Computed values

r2SCAN + Boltzmann transport with a constant mean free path gives AlB2-type YB2 (DFT-r2SCAN optimised crystal structure) (remark: not checked against measurements) a transverse orbital magnetoresistance Δρ/ρ (averaged over three axes, with field times mean free path at 100 T nm) of 0.31 %, a transverse orbital magnetoresistance Δρ/ρ (averaged over three axes, with field times mean free path at 1000 T nm) of 19 %, a longitudinal orbital magnetoresistance Δρ/ρ (averaged over three axes, with field times mean free path at 100 T nm) of 0.095 % and a longitudinal orbital magnetoresistance Δρ/ρ (averaged over three axes, with field times mean free path at 1000 T nm) of 6.3 %.
LAK + Boltzmann transport with a constant mean free path predicts that CaPd3O4 in Pm-3n (r2SCAN structure) (remark: not checked against measurements; it has a gap, or nearly one, in some functional, so may be no metal) has a transverse orbital magnetoresistance Δρ/ρ (averaged over three axes, with field times mean free path at 100 T nm) of 4.6 %, a transverse orbital magnetoresistance Δρ/ρ (averaged over three axes, with field times mean free path at 1000 T nm) of 150 %, a longitudinal orbital magnetoresistance Δρ/ρ (averaged over three axes, with field times mean free path at 100 T nm) of 1.5 % and a longitudinal orbital magnetoresistance Δρ/ρ (averaged over three axes, with field times mean free path at 1000 T nm) of 18 %.
LAK + Boltzmann transport with a constant mean free path predicts that B2 MgLa (DFT-r2SCAN optimised crystal structure) (remark: not checked against measurements) has a transverse orbital magnetoresistance Δρ/ρ (averaged over three axes, with field times mean free path at 100 T nm) of 0.38 %, a transverse orbital magnetoresistance Δρ/ρ (averaged over three axes, with field times mean free path at 1000 T nm) of 12 %, a longitudinal orbital magnetoresistance Δρ/ρ (averaged over three axes, with field times mean free path at 100 T nm) of 0.17 % and a longitudinal orbital magnetoresistance Δρ/ρ (averaged over three axes, with field times mean free path at 1000 T nm) of 6.3 %.
r2SCAN + SOC + Boltzmann transport with a constant mean free path predicts that AlB2-type LuB2 in P6/mmm (r2SCAN structure) (remark: not checked against measurements) has a transverse orbital magnetoresistance Δρ/ρ (averaged over three axes, with field times mean free path at 100 T nm) of 0.31 %, a transverse orbital magnetoresistance Δρ/ρ (averaged over three axes, with field times mean free path at 1000 T nm) of 18 %, a longitudinal orbital magnetoresistance Δρ/ρ (averaged over three axes, with field times mean free path at 100 T nm) of 0.10 % and a longitudinal orbital magnetoresistance Δρ/ρ (averaged over three axes, with field times mean free path at 1000 T nm) of 6.4 %.
LAK + Boltzmann transport with a constant mean free path predicts that B2 BeNi (DFT-r2SCAN optimised crystal structure) (remark: not checked against measurements; the lattice has imaginary phonons at 295 K in one or more functionals) has a transverse orbital magnetoresistance Δρ/ρ (averaged over three axes, with field times mean free path at 100 T nm) of 0.69 %, a transverse orbital magnetoresistance Δρ/ρ (averaged over three axes, with field times mean free path at 1000 T nm) of 23 %, a longitudinal orbital magnetoresistance Δρ/ρ (averaged over three axes, with field times mean free path at 100 T nm) of 0.074 % and a longitudinal orbital magnetoresistance Δρ/ρ (averaged over three axes, with field times mean free path at 1000 T nm) of 1.9 %.
HSE06 + Boltzmann transport with a constant mean free path predicts that Pt5TlP in P4/mmm (r2SCAN structure) (remark: not checked against measurements) has a transverse orbital magnetoresistance Δρ/ρ (averaged over three axes, with field times mean free path at 100 T nm) of 1.2 %, a transverse orbital magnetoresistance Δρ/ρ (averaged over three axes, with field times mean free path at 1000 T nm) of 44 %, a longitudinal orbital magnetoresistance Δρ/ρ (averaged over three axes, with field times mean free path at 100 T nm) of 0.32 % and a longitudinal orbital magnetoresistance Δρ/ρ (averaged over three axes, with field times mean free path at 1000 T nm) of 9.2 %.
LAK + Boltzmann transport with a constant mean free path predicts that Rh3La in R-3m (DFT-r2SCAN optimised crystal structure) (remark: not checked against measurements) has a transverse orbital magnetoresistance Δρ/ρ (averaged over three axes, with field times mean free path at 100 T nm) of 3.0 %, a transverse orbital magnetoresistance Δρ/ρ (averaged over three axes, with field times mean free path at 1000 T nm) of 63 %, a longitudinal orbital magnetoresistance Δρ/ρ (averaged over three axes, with field times mean free path at 100 T nm) of 1.3 % and a longitudinal orbital magnetoresistance Δρ/ρ (averaged over three axes, with field times mean free path at 1000 T nm) of 21 %.
r2SCAN + SOC + Boltzmann transport with a constant mean free path predicts that AlTa3C2 MAX phase (DFT-r2SCAN optimised crystal structure) (remark: not checked against measurements) has a transverse orbital magnetoresistance Δρ/ρ (averaged over three axes, with field times mean free path at 100 T nm) of 5.8 %, a transverse orbital magnetoresistance Δρ/ρ (averaged over three axes, with field times mean free path at 1000 T nm) of 280 %, a longitudinal orbital magnetoresistance Δρ/ρ (averaged over three axes, with field times mean free path at 100 T nm) of 0.90 % and a longitudinal orbital magnetoresistance Δρ/ρ (averaged over three axes, with field times mean free path at 1000 T nm) of 9.3 %.